When an O atom (bonded to 2 In, 1 Ga and 1 Zn; 3.04 Å from the defect) at interstitial H (charge -1; as H on metal; nearest metals Zn at 1.7 Å, In at 1.8 Å, In at 2.8 Å, In at 2.8 Å and Ga at 3.4 Å) in a-InGaZnO (In:Ga:Zn = 3:1:2) is calculated with LAK on r2SCAN geometries (remark: such values missed their lab check; a learned potential made the glass; usually not the lowest form at this charge), the C_Q(¹⁷O) is 1.45 MHz.
When the intermediate in the aqueous cleavage of the Si-O bond of Si(OH)2-O in the ring Si(OH)2O(SiH2O)4 (a cluster model of SiO2) by HO2⁻ (keeping its O-O bond) (3 further explicit waters, etchant at 1 mol/L, associative path; at this point: adduct) is calculated with B3LYP-D4/C-PCM, the Si-O bond distance (bond to the leaving group) is 1.684 Å.
We ran r2SCAN+rVV10//rev-vdW-DF2 on the reaction Rh(MeCp)(chd)* → Rh(MeCp)* + chd* on Rh(111) precovered with 10.2 H per nm² (1.57 nm² cell, chd: 1,3-cyclohexadiene) (remark: the same calculation in rev-vdW-DF2 missed its lab check on clean surfaces' barriers; the saddle is mainly another motion than the bond's breaking; the slab's lower magnetic state isn't used; the clean surface's value is doubtful) and found that its transition-state energy relative to that on the clean surface, both referenced to the gas phase is 0.61 eV.
When a Sr–Sn defect pair (Sr$_{Hf}$–Sn$_{Hf}$) in monoclinic hafnium(IV) oxide (space group P2$_1$/c, No. 14) (charge -1, spin 1/2, about C1 symmetry, nucleus: Hf with 7 O at 2.04 to 2.21 Å, 2.17 Å from the atom with the most spin) is calculated with PBEsol on HSE06 geometries (remark: this charge is never the stable one; the isotropic part lacks core polarization), the isotropic hyperfine coupling constant of ¹⁷⁷Hf is -8.60 MHz and the ¹⁷⁷Hf anisotropic hyperfine parameter b (A∥ = a + 2b) is -0.40 MHz.
When P (space group Cmce) (black-phosphorus-type structure, axes a < c < b, in tension along [100], other stresses relaxed) is calculated with r2SCAN+rVV10, the ρv² of the slowest elastic wave at 15% elongation is 20.0 GPa and the ρv² of the slowest elastic wave at 20% elongation is 19.8 GPa.
When the etch step (*O)SiF3 + ClF3(g) → *OClF2 + SiF4(g) (ClF3 breaking the last Si-O back bond; once the site has reacted with 1 HF) on (0001)-oriented α-quartz (SiO$_2$) with surface fluorine at an areal density of 9.7 atoms/nm² (1.44 nm² cell) is calculated with r2SCAN+rVV10 (remark: one edge is a state of the slab's back), the E$_{HOMO}$ (slab, before reaction, vs. vacuum) is -9.24 eV, the position of the slab's lowest empty level prior to reaction, with the vacuum level set to zero is -2.68 eV, the vacuum-aligned highest occupied level of the product slab, free of gaseous products is -9.04 eV and the slab LUMO energy vs. vacuum after reaction, with any gas-phase product removed is -5.58 eV.
When an O atom (bonded to 3 Ga; 3.69 Å from the defect) at an O vacancy holding two H (charge 0; as two H on metals; the missing O was bonded to 3 Ga; nearest metals Ga at 1.6 Å, Ga at 2.0 Å, Ga at 2.1 Å, Ga at 3.0 Å and Ga at 3.6 Å) in Ga$_2$O$_3$ in the amorphous state is calculated with r²SCAN (remark: such values missed their lab check; a learned potential made the glass), the C_Q(¹⁷O) is 3.96 MHz and the η$_Q$ is 0.51.
We ran r2SCAN+rVV10 on a Ru atom (bonded to H and 6 C, and to 2 Si and Ge of the surface) of intact adsorbed Ru(EtCp)2 on buckled-dimer Si$_{0.5}$Ge$_{0.5}$(100)p(2×2) surface without adsorbates (coverage 0.82 per nm²) (remark: one random arrangement of the alloy; partly dissociated, with a bond stretched by over 18%) and found that its vertical position with respect to the top non-H surface atom prior to adsorption is 0.9 Å.